| Compound | Symmetry | Case | Method | Result |
|---|---|---|---|---|
| intermetallic MnRu₂Al | I4/mmm | - | DFT (LDA) | DOS near E_F (about ±0.4 eV) 0.497 states/eV per atom; largest local magnetic moment (spin contribution) 2.361 Bohr magnetons |
| cerium gadolinium copper oxide CeGdCuO₄ | Cmcm | - | DFT-r2SCAN | DOS near E_F (about ±0.4 eV) 0.345 states/eV per atom; electron spin polarization in an energy window around E_F 77.86 %; largest local magnetic moment (spin contribution) 6.857 Bohr magnetons |
| TaMo₃S₅Se₃ | Pm | - | PBE+D3(BJ) | DOS near E_F (about ±0.4 eV) 0.233 states/eV per atom |
| GeSi₁₄C | P3m1 | - | DFT-PBE | DOS near E_F (about ±0.4 eV) 0.067 states/eV per atom |
| SrNiO2 | Pnma | on the lattice of SrZnO2 | DFT-PBE | DOS near E_F (about ±0.4 eV) 0.368 states/eV per atom; electron spin polarization in an energy window around E_F -64.94 %; largest local magnetic moment (spin contribution) 1.498 Bohr magnetons |
| NaLiMg₂Pd₂H₆ | P3̄m1 | - | DFT-r2SCAN | DOS near E_F (about ±0.4 eV) 0.098 states/eV per atom |
| lithium iron oxide Li₂FeO₃ | C2/m | - | vdW-DF | DOS near E_F (about ±0.4 eV) 0.420 states/eV per atom; largest local magnetic moment (spin contribution) 1.697 Bohr magnetons |
| niobium molybdenum sulfide NbMo₃S₈ | Pmm2 | uniaxially strained by +3% along [001] | r2SCAN+D3(BJ) | DOS near E_F (about ±0.4 eV) 0.218 states/eV per atom; strain energy per atom 9.840 meV/atom; uniaxial stress σ (positive in tension) 5.846 GPa |